Simulation summary

Crystal & Space group & Method & Result \\
\hline
Nb2BSb & P63/mmc, #194 & r2SCAN & electrons per atom (filled shells, Nb 4d) 4.2; band centre from the Fermi level (filled shells, Nb 4d) -2.80 eV; electrons per atom (filled shells, B 2p) 2.5; band centre from the Fermi level (filled shells, B 2p) -2.97 eV; electrons per atom (filled shells, Sb 5s) 1.5; band centre from the Fermi level (filled shells, Sb 5s) -10.07 eV \\
Ga2ZnCu4Ti & P4/mmm, #123 & r2SCAN & electrons per atom (filled shells, Ga 4s) 1.3; band centre from the Fermi level (filled shells, Ga 4s) -7.37 eV; electrons per atom (filled shells, Ga 4p) 3.1; band centre from the Fermi level (filled shells, Ga 4p) -3.69 eV \\
In2MnI4 & P21/m, #11 & r2SCAN+U+rVV10 & electrons per atom (filled shells, Mn 3d) 5.2; band centre from the valence band top (filled shells, Mn 3d) -4.24 eV; electrons per atom (filled shells, In 5s) 2.0; band centre from the valence band top (filled shells, In 5s) -2.92 eV; electrons per atom (filled shells, In 5p) 1.0; electrons per atom (filled shells, I 5p) 5.4 \\
eta-Al2NiTi3O & - & r2SCAN & electrons per atom (filled shells, O 2p) 4.9; band centre from the Fermi level (filled shells, O 2p) -7.44 eV \\
Au2AgIrBa8 & P2/m, #10 & r2SCAN & electrons per atom (filled shells, Ba 5p) 6.0; band centre from the Fermi level (filled shells, Ba 5p) -14.44 eV; electrons per atom (filled shells, Ir 5d) 8.9; band centre from the Fermi level (filled shells, Ir 5d) -1.98 eV; electrons per atom (filled shells, Ag 4d) 9.9; band centre from the Fermi level (filled shells, Ag 4d) -5.23 eV \\
NbKRb2OF5 & I4mm, #107 & r2SCAN & electrons per atom (filled shells, O 2p) 4.8; band centre from the valence band top (filled shells, O 2p) -4.73 eV; electrons per atom (filled shells, F 2p) 5.7; band centre from the valence band top (filled shells, F 2p) -6.52 eV \\
RbTe2O6 & Fd-3m & r2SCAN & electrons per atom (filled shells, Rb 4p) 6.0; band centre from the Fermi level (filled shells, Rb 4p) -11.32 eV; electrons per atom (filled shells, Te 5s) 0.9; band centre from the Fermi level (filled shells, Te 5s) -10.97 eV; electrons per atom (filled shells, Te 5p) 1.3; band centre from the Fermi level (filled shells, Te 5p) -8.06 eV \\
In2Cu2SiS6 & Cc, #9 & r2SCAN & electrons per atom (filled shells, Cu 3d) 9.8; band centre from the valence band top (filled shells, Cu 3d) -1.23 eV; electrons per atom (filled shells, In 5s) 1.0; band centre from the valence band top (filled shells, In 5s) -6.72 eV; electrons per atom (filled shells, In 5p) 1.5; electrons per atom (filled shells, Si 3p) 2.2 \\
BiSbF8 & P21/m & r2SCAN+rVV10 & electrons per atom (filled shells, Sb 5p) 0.8; band centre from the valence band top (filled shells, Sb 5p) -5.05 eV; electrons per atom (filled shells, F 2p) 5.6; band centre from the valence band top (filled shells, F 2p) -2.76 eV \\
Pt6Ni3La2Ca & R-3m, #166 & r2SCAN & electrons per atom (filled shells, Pt 5d) 9.0; band centre from the Fermi level (filled shells, Pt 5d) -3.61 eV \\
Bi3SbTe6 & R-3m, #166 & r2SCAN+rVV10 & electrons per atom (filled shells, Bi 6s) 2.0; band centre from the valence band top (filled shells, Bi 6s) -11.00 eV; electrons per atom (filled shells, Bi 6p) 2.6; electrons per atom (filled shells, Sb 5s) 1.9; band centre from the valence band top (filled shells, Sb 5s) -8.91 eV; electrons per atom (filled shells, Sb 5p) 2.7 \\
BeZn3Se4 & P-43m, #215 & r2SCAN & electrons per atom (filled shells, Zn 3d) 10; band centre from the valence band top (filled shells, Zn 3d) -6.37 eV; electrons per atom (filled shells, Se 4p) 5.0; band centre from the valence band top (filled shells, Se 4p) -2.53 eV \\
CuRh5Sc6 & Immm, #71 & r2SCAN & electrons per atom (filled shells, Sc 3d) 1.8; band centre from the Fermi level (filled shells, Sc 3d) -2.55 eV; electrons per atom (filled shells, Rh 4d) 8.4; band centre from the Fermi level (filled shells, Rh 4d) -2.89 eV; electrons per atom (filled shells, Cu 3d) 9.7; band centre from the Fermi level (filled shells, Cu 3d) -3.43 eV \\
BiHgBaK & F-43m, #216 & r2SCAN+rVV10 & electrons per atom (filled shells, K 3p) 6.0; band centre from the valence band top (filled shells, K 3p) -14.50 eV; electrons per atom (filled shells, Ba 5p) 6.0; band centre from the valence band top (filled shells, Ba 5p) -13.69 eV; electrons per atom (filled shells, Hg 5d) 10; band centre from the valence band top (filled shells, Hg 5d) -7.13 eV \\
Zn5Ni4La2 & Fmmm, #69 & r2SCAN & electrons per atom (filled shells, La 5d) 2.8; band centre from the Fermi level (filled shells, La 5d) -2.30 eV; electrons per atom (filled shells, La 4f) 0.2; band centre from the Fermi level (filled shells, La 4f) -1.63 eV; electrons per atom (filled shells, Ni 3d) 9.0; band centre from the Fermi level (filled shells, Ni 3d) -1.57 eV \\
VCl3 & P-1, #2 & r2SCAN+U+rVV10 & electrons per atom (filled shells, V 3d) 3.4; band centre from the valence band top (filled shells, V 3d) -1.84 eV; electrons per atom (filled shells, Cl 3p) 5.4; band centre from the valence band top (filled shells, Cl 3p) -2.67 eV \\
Pd4RhCo & C2/m, #12 & r2SCAN & electrons per atom (filled shells, Co 3d) 7.6; band centre from the Fermi level (filled shells, Co 3d) -2.91 eV; electrons per atom (filled shells, Rh 4d) 8.2; band centre from the Fermi level (filled shells, Rh 4d) -2.63 eV; electrons per atom (filled shells, Pd 4d) 9.3; band centre from the Fermi level (filled shells, Pd 4d) -2.97 eV \\
C10H4Cl2N4S4 & P21/c, #14 & r2SCAN+rVV10 & electrons per atom (filled shells, C 2p) 2.5; band centre from the valence band top (filled shells, C 2p) -5.76 eV; electrons per atom (filled shells, H 1s) 0.7; band centre from the valence band top (filled shells, H 1s) -6.43 eV; electrons per atom (filled shells, N 2p) 3.3; band centre from the valence band top (filled shells, N 2p) -4.59 eV \\
TaRu2Te6 & C2/m & r2SCAN+rVV10 & electrons per atom (filled shells, Ru 4d) 7.4; band centre from the Fermi level (filled shells, Ru 4d) -2.70 eV; electrons per atom (filled shells, Ta 5d) 4.1; band centre from the Fermi level (filled shells, Ta 5d) -2.95 eV; electrons per atom (filled shells, Te 5s) 1.8; band centre from the Fermi level (filled shells, Te 5s) -11.75 eV \\
Re3CoLa5O16 & P-1, #2 & r2SCAN+U & electrons per atom (filled shells, Re 5d) 4.3; band centre from the valence band top (filled shells, Re 5d) -5.42 eV; electrons per atom (filled shells, O 2p) 4.8; band centre from the valence band top (filled shells, O 2p) -4.53 eV \\
MgNiRhAl & F-43m & r2SCAN & electrons per atom (filled shells, Ni 3d) 9.0; band centre from the Fermi level (filled shells, Ni 3d) -2.12 eV; electrons per atom (filled shells, Rh 4d) 8.7; band centre from the Fermi level (filled shells, Rh 4d) -3.06 eV; electrons per atom (filled shells, Al 3p) 2.6; band centre from the Fermi level (filled shells, Al 3p) -3.84 eV \\
trirutile Ta2ZnO6 & - & r2SCAN & electrons per atom (filled shells, Zn 3d) 9.9; band centre from the valence band top (filled shells, Zn 3d) -4.25 eV; electrons per atom (filled shells, Ta 5d) 2.3; band centre from the valence band top (filled shells, Ta 5d) -4.06 eV; electrons per atom (filled shells, O 2p) 5.0; band centre from the valence band top (filled shells, O 2p) -2.73 eV \\
WTaSc2C4 & P2/m, #10 & r2SCAN & electrons per atom (filled shells, Sc 3d) 1.8; electrons per atom (filled shells, Ta 5d) 3.6; electrons per atom (filled shells, W 5d) 4.4; electrons per atom (filled shells, C 2p) 3.4; band centre from the Fermi level (filled shells, C 2p) -3.60 eV \\
NpLa2Na3Te6 & C2/m, #12 & r2SCAN+rVV10 & electrons per atom (filled shells, Te 5s) 1.7; band centre from the valence band top (filled shells, Te 5s) -10.30 eV; electrons per atom (filled shells, Te 5p) 4.7; band centre from the valence band top (filled shells, Te 5p) -1.91 eV \\